DFT results

Ru2O5 (space group C2/c) / DFT-r2SCAN / V_zz(Ru): 2.84 ×10²¹ V/m² / EFG asymmetry parameter η at the Ru site: 0.84 / magnitude of C_Q(Ru): 31.6 MHz / highest Ru NQR frequency: 8.57 MHz
MgPtGa2 (space group Cmcm) / DFT-r2SCAN / V_zz(Mg): 2.61 ×10²¹ V/m² / EFG asymmetry parameter η at the Mg site: 0.94 / magnitude of C_Q(Mg): 12.6 MHz / highest Mg NQR frequency: 3.36 MHz / V_zz(Ga): 3.78 ×10²¹ V/m² / EFG asymmetry parameter η at the Ga site: 0.24
BaAgScS3 (space group P21/m) / DFT-r2SCAN / V_zz(Ag): 4.36 ×10²¹ V/m² / EFG asymmetry parameter η at the Ag site: 0.11 / V_zz(Ba): -3.88 ×10²¹ V/m² / EFG asymmetry parameter η at the Ba site: 0.18 / magnitude of C_Q(Ba): 22.1 MHz / highest Ba NQR frequency: 11.1 MHz
Sn2Se3S (space group Pm) / r2SCAN+rVV10 / V_zz(S): -5.82 ×10²¹ V/m² / EFG asymmetry parameter η at the S site: 0.15 / magnitude of C_Q(S): 9.76 MHz / highest S NQR frequency: 4.90 MHz
AgTaO2F2 (space group P2_1/m) / DFT-r2SCAN / V_zz(Ag): -8.14 ×10²¹ V/m² / EFG asymmetry parameter η at the Ag site: 0.19 / V_zz(Ta): -7.35 ×10²¹ V/m² / EFG asymmetry parameter η at the Ta site: 0.96 / magnitude of C_Q(Ta): 563 MHz / highest Ta NQR frequency: 109 MHz
K2ZnCl4 (space group Pna2_1) / r2SCAN+rVV10 / V_zz(Zn): -1.50 ×10²¹ V/m² / EFG asymmetry parameter η at the Zn site: 0.57 / magnitude of C_Q(Zn): 4.42 MHz / highest Zn NQR frequency: 1.26 MHz
LiBa3NbO6 (space group R-3c) / DFT-r2SCAN / V_zz(Li): -0.104 ×10²¹ V/m² / EFG asymmetry parameter η at the Li site: 0.00 / magnitude of C_Q(Li): 0.100 MHz / highest Li NQR frequency: 0.050 MHz / V_zz(Ba): 11.0 ×10²¹ V/m² / EFG asymmetry parameter η at the Ba site: 0.89
CaPd3Sb2 (space group C2/m) / DFT-r2SCAN / V_zz(Ca): 1.39 ×10²¹ V/m² / EFG asymmetry parameter η at the Ca site: 0.47 / magnitude of C_Q(Ca): 1.37 MHz / highest Ca NQR frequency: 0.287 MHz
Ga2GeS4 (space group Cccm) / DFT-r2SCAN / V_zz(Ge): -2.00 ×10²¹ V/m² / EFG asymmetry parameter η at the Ge site: 0.74 / magnitude of C_Q(Ge): 9.48 MHz / highest Ge NQR frequency: 1.51 MHz / V_zz(Ga): -3.72 ×10²¹ V/m² / EFG asymmetry parameter η at the Ga site: 0.59
La4InGe2 (space group I-42d) / DFT-r2SCAN / V_zz(La): -9.35 ×10²¹ V/m² / EFG asymmetry parameter η at the La site: 0.42 / magnitude of C_Q(La): 46.6 MHz / highest La NQR frequency: 9.80 MHz / V_zz(In): -2.90 ×10²¹ V/m² / EFG asymmetry parameter η at the In site: 0.00
C20H34N2NiO10 (space group P-1) / r2SCAN+rVV10 / V_zz(N): -8.52 ×10²¹ V/m² / EFG asymmetry parameter η at the N site: 0.05 / magnitude of C_Q(N): 4.21 MHz / highest N NQR frequency: 3.21 MHz / V_zz(Ni): -5.27 ×10²¹ V/m² / EFG asymmetry parameter η at the Ni site: 0.11
Ag3Zn4F12 (space group Im-3) / DFT-r2SCAN / V_zz(Ag): -1.21 ×10²¹ V/m² / EFG asymmetry parameter η at the Ag site: 0.20 / V_zz(Zn): 0.78 ×10²¹ V/m² / EFG asymmetry parameter η at the Zn site: 0.00 / magnitude of C_Q(Zn): 2.30 MHz / highest Zn NQR frequency: 0.690 MHz